Calculated properties

Q: What does HSE06 ΔSCF on r2SCAN+rVV10 geometries give for a surface Hf atom (bonded to 6 O, and to F of the adsorbate; 0.8 Å below the adsorbate-free surface's top heavy atom) beside reacted ClF3 (split into ClF (on O) and 2 × F (on Hf)) on clean monoclinic HfO2(-111) surface (surface coverage 0.76 nm⁻²) (remark: its lab check passed, but had no case like this; its calibration, in a metal, may not carry over; other products may be lower; less sure for a transition metal in a compound)?
A: The core-level Hf 4f7/2 binding energy (from the vacuum level of the adsorbate-free surface, calibrated to one measured line) is 21.51 eV.